Simulation summary

ordered Mg0.4Cd0.6S in R3m, No. 160, +0.75% biaxial strain in the (0001) plane by SCAN => calculated smallest direct gap 2.080 eV
AlInMgSe4 in I-4, No. 82, +1.5% biaxial strain in the (110) plane by GGA-PBEsol => lowest optical phonon at the zone centre (negative if imaginary) 65.61 cm⁻¹, mean electronic relative permittivity 6.170, long-wavelength refractive index (mean over directions) 2.484
O3PbSn in Cmcm, No. 63 by HSE06 => density 8.745 g/cm³, mean distance to the nearest neighbour 2.150 Å, lattice constant a 3.200 Å, lattice constant b 11.21 Å, lattice constant c 7.912 Å, mean distance from the Pb site to its 8 nearest neighbours 2.711 Å [experimental value: O3PbSn (phase not stated): density 8.1 g/cm³]
AlAuHg2S4 in I-42m, No. 121 by r²SCAN => lowest optical phonon at the zone centre (negative if imaginary) -35.32 cm⁻¹
Hf2As3S in P4mm by LDA => volume 17.6 Å³ per atom
antiperovskite InLa3O in Pm-3m, No. 221, at 1 GPa by MACE-MPA-0 (machine-learned potential) (remark: without LO-TO splitting) => highest zone-center phonon frequency 252 cm⁻¹
GaIn3S2Se2 in R3m, No. 160, -1% biaxial strain in the (0001) plane by PET-OMat-S+D3(BJ) (machine-learned potential) => lowest optical phonon at the zone centre (negative if imaginary) 20.37 cm⁻¹
AgBaSc2Zn in I4mm, No. 107 by GGA-PBEsol => elastic constant C33 57.30 GPa, elastic constant C44 16.36 GPa, Poisson's ratio (Hill average) 0.328, longitudinal speed of sound in a polycrystal 3.687 km/s, transverse speed of sound in a polycrystal 1.863 km/s, elastic Debye temperature 210.7 K
γ-Ge3N4 in Fd-3m, No. 227, -2% uniaxial strain along [001] by HSE06 => volume 9.7 Å³ per atom
Cu4Mg2SiGeS8 in Pm by r²SCAN => formation energy -0.80 eV per atom
CaAuAgIn in F-43m by optB86b-vdW => calculated band gap 0.00 eV
Rb3AlGa2Bi3H3 in R3 by MACE-MPA-0 (machine-learned potential) => volume 28.5 Å³ per atom
CaMg2Pt2 in I4/mmm, No. 139 by GGA-PBEsol => density of states within about 0.4 eV of the Fermi level 0.337 states/eV per atom
B7N5P2 in I-4m2, No. 119, at 10 GPa by r²SCAN (remark: without LO-TO splitting) => highest zone-center phonon frequency 1166 cm⁻¹
Sr4SbPBr2 in I-4m2, at 2 GPa by GGA-PBEsol (remark: doubtful) => mean electronic relative permittivity 7.297, long-wavelength refractive index (mean over directions) 2.701
C2Nb4PSi in P-6m2, No. 187 by GGA-PBEsol => formation energy -0.77 eV per atom